First-principles data

According to rVV10, SrRhNiGa2 [I-4m2] has an E$_{form}$ of -0.5 eV/atom.
According to vdW-DF, Si$_{6}$TaTiV [Fmm2, No. 42] has an E$_{form}$ of -0.2 eV/atom.
At the PBEsol level, InGa3SbAs3 [Amm2] shows an E$_{form}$ of -0.2 eV/atom.
According to AM05, AlH$_{6}$La [Fm$\bar{3}$m, No. 225] has an E$_{form}$ of -0.1 eV/atom.
At the PBEsol+D3(BJ) level, NaAuF2 [P63/mmc] shows an E$_{form}$ of -1.4 eV/atom.
According to LDA, AgInMn$_{2}$Te$_{4}$ [I$\bar{4}$2m, No. 121] (remark: doubtful: it includes the strain energy of another functional's geometry) has an E$_{form}$ of 0.1 eV/atom.
According to MACE-MPA-0 (machine-learned potential), In3AlAs4 [Pmm2] has an E$_{form}$ of -0.3 eV/atom.
At the PBEsol level, ordered Cd$_{0.8}$Hg$_{0.2}$Se [I$\bar{4}$m2, No. 119] shows an E$_{form}$ of -0.5 eV/atom.
At the r2SCAN level, InGaAl4N3P3 [Cm] shows an E$_{form}$ of -0.7 eV/atom.
At the optPBE-vdW level, AlO$_{4}$Os [P2$_{1}$/c, No. 14] shows an E$_{form}$ of -2.0 eV/atom.
According to r2SCAN+D3(BJ), HfZrO4 [Pmn21] (remark: doubtful: it includes the strain energy of another functional's geometry) has an E$_{form}$ of -3.7 eV/atom.
At the r2SCAN level, Hg2GeSiAs4 [I-42m] shows an E$_{form}$ of 0.0 eV/atom.
At the PBEsol level, ordered CsPbBr$_{0.5}$Cl$_{2.5}$ [Cm, No. 8] shows an E$_{form}$ of -1.5 eV/atom.
According to GAM, BrCa$_{3}$Cl$_{2}$Sb [P4/mmm, No. 123] has an E$_{form}$ of -1.6 eV/atom.
According to r2SCAN, ordered BiTe$_{0.5}$S$_{0.5}$ [R3m, No. 160] has an E$_{form}$ of 0.0 eV/atom.
According to LDA, AlB$_{2}$P$_{4}$Sb [Pm, No. 6] has an E$_{form}$ of 0.1 eV/atom.
At the vdW-DF-C09 level, MgMn$_{2}$Se$_{2}$Te [Imm2, No. 44] (remark: not the ground state; doubtful: it includes the strain energy of another functional's geometry) shows an E$_{form}$ of -0.4 eV/atom.
At the r2SCAN level, AlBiCu$_{2}$O$_{6}$ [R3, No. 146] shows an E$_{form}$ of -1.3 eV/atom.
According to SCAN+rVV10, EuGe$_{3}$Ni [I4mm, No. 107] has an E$_{form}$ of -0.6 eV/atom.
At the MS1 level, O$_{4}$Sc$_{2}$Sr [Fd$\bar{3}$m, No. 227] shows an E$_{form}$ of -3.5 eV/atom.
At the BEEF-vdW level, ordered Cd$_{0.5}$Zn$_{0.5}$SnO$_{3}$ [R3, No. 146] shows an E$_{form}$ of -1.5 eV/atom.
According to r2SCAN, In$_{2}$N$_{4}$ZnZr [Pm, No. 6] has an E$_{form}$ of -0.5 eV/atom.
According to HSE06, Cs2PbI4 [C2/m] has an E$_{form}$ of -1.4 eV/atom.
At the optPBE-vdW level, CuPdPtTa [I$\bar{4}$m2, No. 119] shows an E$_{form}$ of -0.4 eV/atom.
According to vdW-DF-C09, GeSiTi [Fdd2, No. 43] (remark: doubtful: it includes the strain energy of another functional's geometry) has an E$_{form}$ of -0.5 eV/atom.
At the HSE06 level, AlCuI$_{4}$ [I$\bar{4}$, No. 82] shows an E$_{form}$ of -0.8 eV/atom.
At the PBEsol level, Ag$_{2}$CaSe$_{4}$Sn [I$\bar{4}$2m, No. 121] shows an E$_{form}$ of -0.6 eV/atom.
According to r2SCAN, F$_{2}$H$_{3}$Na$_{5}$ [C2/m, No. 12] has an E$_{form}$ of -1.3 eV/atom.
At the PBEsol level, AsPdSc [F$\bar{4}$3m, No. 216] shows an E$_{form}$ of -1.1 eV/atom.
At the mBEEF level, FeIrSi$_{2}$ [P4/mmm, No. 123] shows an E$_{form}$ of -0.3 eV/atom.
According to WC, TiIr2Cu [P4/mmm] has an E$_{form}$ of -0.5 eV/atom.
At the r2SCAN+D3(BJ) level, ordered K$_{0.5}$Rb$_{0.5}$Te$_{0.5}$Se$_{0.5}$ [P3m1, No. 156] (remark: doubtful: it includes the strain energy of another functional's geometry) shows an E$_{form}$ of -1.0 eV/atom.